Calculated properties

[HSE06] SrClF in I4_1md: calculated band gap = 6.72 eV
[r²SCAN+rVV10] Tl2PdSe2 in Cmc21: calculated band gap = 0.21 eV
[r²SCAN+U] Cs7V2I5Br6 in C2/m: calculated band gap = 3.17 eV
[r²SCAN+rVV10] TlRaO2Br in Cmcm: calculated band gap = 1.41 eV
[r2SCAN] LiCaSb in Pnma: calculated band gap = 1.02 eV
[r²SCAN+rVV10] PbMgBr4 in P2/c: calculated band gap = 3.42 eV
[PBE] LuPt2Al in Fm-3m: calculated band gap = 0.00 eV
[HSE06] Na7LiGe2O8 in P1: calculated band gap = 4.70 eV
[r²SCAN+U+rVV10] Fe2BrF5 in P4/nbm: calculated band gap = 1.68 eV
[HSE06] Bi2O2(SeO3) in Aem2: calculated band gap = 3.94 eV
[r²SCAN+U] RbKMn2F6 in Fm-3m: calculated band gap = 4.26 eV
[HSE06] KLaPtO3 in Pmmn: calculated band gap = 1.70 eV
[r2SCAN] LiZr2Cu4 in R-3m: calculated band gap = 0.00 eV
[r²SCAN+rVV10] LaCdSbO in P4/nmm: calculated band gap = 1.07 eV
[HSE06] anti-ReO3-type Na3N: calculated band gap = 0.00 eV
[r2SCAN] Hf2SnC MAX phase in P6_3/mmc: calculated band gap = 0.00 eV